Computed values

formula  system  theory  remark  result
Si(110) with adsorbed H covering the rest of the surface  band of the antisymmetric C-H stretch of CH3 bonded to Si (2 modes per cell) at the reacting site after the step SiH3CH3(g) → SiH2CH3* + H* (at two bonded surface atoms (bare Ge and bare Ge)), 1.3 nm² supercell  rev-vdW-DF2  not checked against measurements; the product may have lower forms  infrared intensity (per cell, field normal to the surface) 2.2 km/mol
1st TS of Al-N scission in AlN wet etching (etchant H3PO4, water solvent, cluster model Al(OH)F(H2O)-NHAl(OH)2(H2O))  3 further explicit waters, etchant at 1 mol/L, a path on which the metal first binds the new group; at this point: Al-O forms  B3LYP-D4/C-PCM  -  Al-N distance (bond to the leaving group) 1.908 Å; magnitude of the imaginary frequency 80 cm-1; Al-O distance (forming bond) 2.554 Å; angle between the forming bond and the bond to the leaving group 81 degrees
Be/Ti co-substituted wurtzite AlN with cation-site fractions of 12.5% Be and 12.5% Ti  fully relaxed, one Al36Be6Ti6N48 SQS, lowest unconstrained polarization switching pathway found for 48 f.u.  HSE06 on r2SCAN+rVV10 geometries  -  calculated band gap (at the transition state) 2.68 eV
reaction Ti(N(CH3)2)4(g) + 1/3 Si3H8(g) → TiSi(s) + 4 CH3NCH2(g) + 10/3 H2(g)  -  r2SCAN+rVV10//rev-vdW-DF2  this method missed its lab check, putting depositions too far uphill  electronic reaction energy 5.39 eV; reaction free energy with each gas at 1 bar (200 °C) 0.87 eV; reaction free energy with each gas at 1 bar (300 °C) 0.08 eV; reaction free energy with each gas at 1 bar (400 °C) -0.71 eV